First-principles data

At the PET-OMAD-S (machine-learned potential) level, TiPd₇ in I4/mmm, no. 139 (biaxial ε_∥ = -1.2%, (100) plane) shows a mean atomic volume of 14.4 Å^3/atom.

According to DFT-PBEsol, In4Ni4BiSb3 in P-43m (remark: without LO-TO splitting) has a highest Γ-point phonon frequency of 187 cm-1.

At the rSCAN level, CaZnGa₂Si in Imm2, no. 44 (remark: doubtful: it includes the strain energy of another functional's geometry) shows a ΔE_f of -0.34 eV/atom.

According to r2SCAN+D3(BJ), δ-GaSe (-1% uniaxial strain parallel to [11-20]) has a strain energy per atom of 0.748 meV/atom and a longitudinal stress in uniaxial tension (+) or compression (−) of -0.987 GPa.

At the MS-PBEl level, MgScHf2N in P4/mmm shows a ΔE_f of -0.67 eV/atom.

According to DFT-HSE06, CsRbGe₂F₆ in Pm, no. 6 has a calculated smallest valence-to-conduction band gap at the same k-point of 4.989 eV.

At the DFT-PBEsol level, Rb₃TeF in Pm-3m, no. 221 shows a lowest zone-centre optic mode frequency (negative when imaginary) of 47.80 cm-1.

At the DSH level, K₂NaIrH₆ in Fm-3m, no. 225 (biaxial ε_∥ = +1.6%, (110) plane) shows a calculated smallest valence-to-conduction band gap at the same k-point of 5.854 eV.

According to DFT-r2SCAN, PtPd₂ in Cmcm, no. 63 (-1.5% uniaxial strain parallel to [001]) has a cell length a of 3.968 Å, a lattice constant b of 11.83 Å, a c-axis lattice parameter of 3.829 Å, a mass density of 15.07 g/cm³, an average nearest-neighbor distance of 2.743 Å and a shortest bond length from Pt to its first coordination sphere of 2.730 Å.

At the PET-MAD-S 1.6 (machine-learned potential) level, TaTiWSi₆ in Fmm2, no. 42 (remark: without LO-TO splitting) shows a highest Γ-point phonon frequency of 379 cm-1.

At the DFT-r2SCAN level, Zr2Pd in C2/m shows a ΔE_f of -0.50 eV/atom.

According to DFT-r2SCAN, HfThCl₈ in I-4m2, no. 119 (biaxially strained by +1.5% in the (110) plane, cell otherwise fixed) has a strain energy per atom of 2.983 meV/atom and a mean biaxial stress (tension positive) of 1.210 GPa.